Simulation summary

r2SCAN gives magnesium platinum germanide (Mg3Pt4Ge4) (Immm, No. 71) a germanium electric field gradient (Vzz) of -7.94 ×10²¹ V/m², an asymmetry parameter η of the Ge EFG tensor of 0.65, a magnitude of e²qQ/h at the Ge site of 37.6 MHz and a highest zero-field quadrupole resonance frequency of the Ge nuclei of 6.05 MHz.
r2SCAN predicts that Ga2BaSiO6 (C2/c, No. 15) has a n(Si 3p) per atom summed over filled states of 0.9, an occupied Si 3p band centre relative to the VBM of -4.09 eV, a n(O 2p) per atom summed over filled states of 5.1 and an occupied O 2p band centre relative to the VBM of -2.14 eV.